Compound	System	Functional	Remark	Result
AlCl₃ adsorbed on Br-terminated Si(100)-(2×1) with one Br per dimer atom	intact molecule, surface coverage 0.85 nm^-2	ωB97M-V//r²SCAN+rVV10	not checked against measurements	adsorption energy using one-half the total energy of free Al₂Cl₆ as the zero 0.13 eV
one H2 molecule on free-standing monolayer h-BN with a divacancy	-	rev-vdW-DF2 on r²SCAN+rVV10 geometries	r2SCAN+rVV10 missed its lab check on the few such cases measured; the molecule can also react with the sheet	physisorption energy (negative if bound) -0.059 eV